Simulation summary

Crystal  Symmetry  Method  Remark  Result
Ca3ZnN2O  P4/mmm, no. 123  r2SCAN meta-GGA  -  density 3.538 g/cm³; mean distance to the nearest neighbour 2.125 Å; lattice constant a 3.533 Å; lattice constant c 8.634 Å; mean distance from the Ca site to its first shell of neighbours 2.475 Å
NiSnO2  P63/mmc  PET-OMat-S (machine-learned potential)  not the ground state  elastic constant C44 54.18 GPa; Poisson's ratio (Hill average) 0.279; longitudinal speed of sound in a polycrystal 5.552 km/s; transverse speed of sound in a polycrystal 3.072 km/s; elastic Debye temperature 430.6 K